DFT results

formula  case  functional  remark  result
rutile stannic oxide  Sn vacancy next to an interstitial H atom, ground-state configuration in each charge state  DD-r2SCAN  not checked against measurements  ε(3-/2-) − Ev 2.86 eV; dε(-2/-3)/dP, referenced to the VBM 6 meV/GPa; pressure coefficient of EC − ε(-2/-3) 48 meV/GPa
bare C54 TiSi2(001) surface  reaction MoCl5 → MoCl4* + Cl* at a full inhibitor layer of butanal (bound by butanal → C4H7O* + H*; 3.8 per nm²), less one molecule per cell,, surface cell area 1.57 nm², p = 10 Pa  transition-state theory on optB88-vdW//r2SCAN+rVV10  not checked against measurements; an unconfirmed saddle; other bonds change too; the inhibitors move aside, over an unknown barrier; the slab has a lower form; with estimated vibrations  log₁₀ of the net reaction rate per surface site (s⁻¹) at 250 °C, side reactions ignored 4.1; log₁₀ of the net reaction rate per surface site (s⁻¹) at 400 °C, side reactions ignored 4.1; log₁₀ of the net reaction rate per surface site (s⁻¹) at 550 °C, side reactions ignored 4.0
In-Ga-Zn oxide (amorphous, 4:1:1 metal atomic ratio)  In atom (bonded to 4 O and 1 H; to 5 O without the defect; 2.03 Å from the defect) at an O vacancy holding one H (charge +1; as H on metal; the missing O was bonded to 4 In; nearest metals In at 2.0 Å, In at 2.1 Å, In at 2.2 Å, In at 2.8 Å and In at 3.7 Å)  DFT (r2SCAN)  not checked against measurements; a learned potential made the glass; without the cell's charged background, about 0.2 eV higher per unit of positive charge; with the core hole its sign may differ  In 1s XPS binding energy shift (initial-state approximation) referenced to the mean of all In sites in the defect-free film 0.43 eV; In 1s binding energy shift in the initial-state approximation, relative to the same atom without the defect 0.47 eV
InGaZnO4 (amorphous, quench rate = 3 K/ps)  O atom (bonded to 1 In, 2 Ga and 1 Zn; 3.81 Å from the defect) at interstitial H (charge -1; as a hydroxyl; nearest metals Zn at 2.4 Å, Ga at 2.5 Å, In at 2.6 Å, In at 2.7 Å and Zn at 3.0 Å)  DFT (r2SCAN)  not checked against measurements; a learned potential made the glass; it may ionize in a larger cell; metals trap two of the electrons, and in HSE06 such forms are almost never as stable as charge +1; includes a lasting rearrangement of the glass; without the cell's charged background, about 0.2 eV higher per unit of positive charge; with the core hole its sign may differ  O 1s XPS binding energy shift (initial-state approximation) referenced to the mean of all O sites in the defect-free film 0.29 eV; O 1s binding energy shift in the initial-state approximation, relative to the same atom without the defect 0.14 eV
substrate-free HfO2 film 5 cation layers thick, cut parallel to the (100) plane of the monoclinic P21/c crystal  clean slab  r2SCAN+rVV10  not checked against measurements  mean cation Bader charge QB in cation layer 1 from the higher-vacuum-level side 2.57 e; mean cation Bader charge QB in cation layer 2 from the higher-vacuum-level side 2.64 e; mean cation Bader charge QB in cation layer 3 from the higher-vacuum-level side 2.65 e; mean cation Bader charge QB in cation layer 4 from the higher-vacuum-level side 2.63 e; mean cation Bader charge QB in cation layer 5 from the higher-vacuum-level side 2.58 e
amorphous In-Zn-O with In:Zn = 1:3  Zn atom (neighbours O at 1.86, 1.92 and 2.01 Å; nearest metal Zn at 2.91 Å; 2.82 Å from the defect) at interstitial H (charge +1; as a hydroxyl; nearest metals Zn at 2.3 Å, In at 2.7 Å, Zn at 2.7 Å, Zn at 2.8 Å and In at 2.8 Å)  LAK ΔSCF on r2SCAN geometries  not checked against measurements; a learned potential made the glass; without the cell's charged background, about 0.2 eV higher per unit of positive charge  Zn 2p XPS binding energy shift vs. the mean over Zn atoms in the defect-free film 0.09 eV
monoclinic (P21/c) ZrO2 with Ba on 9.38% of the cation sites and compensating vacancies on 4.69% of the O sites  stress-free, one quasi-random Zr29Ba3O61 cell  r2SCAN+rVV10  -  mass per unit volume 5.795 g/cm^3; effective polar phonon frequency 324 cm⁻¹
self-trapped holes (a peroxide at charge +2) in amorphous In-Ga-Zn oxide (In:Ga:Zn = 2:1:3)  on atoms within a few Å of an O site at the top of the valence band, originally bonded to Zn at 1.93 Å, In at 2.04 Å, In at 2.07 Å, Fermi level at the conduction band minimum, against the perfect film  HISS  a learned potential made the glass; not checked against measurements, and a related check on crystals missed; one site in one model  defect formation energy, q = +2 3.93 eV